Simulation summary

compound & symmetry & system & method & remark & result \\
\hline
AlWN3 & Pmc21 & - & RS-DDH & - & onset of strong absorption (10 per μm) 2.825 eV; reflectance at 589 nm 24.87 %; refractive index at 589 nm 2.990; extinction coefficient at 589 nm 0.000; refractive index at 193 nm 2.010; extinction coefficient at 193 nm 1.553 \\
trigonal ScInSi$_{2}$ & P$\bar{3}$m1, #164 & lattice fixed to that of ScAlSi$_{2}$ & N12 & - & density of states within about 0.2 eV of the Fermi level 0.319 states/eV per atom \\
monoclinic Cu$_{3}$AuIn$_{5}$Sn$_{3}$ & Cm, #8 & - & PBEsol & - & formation energy -0.08 eV per atom \\
trigonal CoNiRu & P3m1, #156 & - & r2SCAN & doubtful: it includes the strain energy of another functional's geometry & formation energy 0.19 eV per atom \\